Calculated properties

formula	symmetry	system	theory	median free path of the heat carriers [nm]	median heat-carrier speed [km/s]	median heat-carrier lifetime [ps]
K3Ca2UTe6	C2/m	at 300 K	r2SCAN+rVV10	22	1.4	15
Sr₃BCNCl₂	Pnma, no. 62	at a temperature of 600 K	r2SCAN	2.7	2.0	1.5
SmBr₃ (samarium(III) bromide)	Cmcm, no. 63	at a temperature of 300 K	r2SCAN+rVV10	14	1.6	8.3
Sr₃CaMn₂O₈	P4mm, no. 99	at a temperature of 300 K	r2SCAN+U	20	3.6	4.9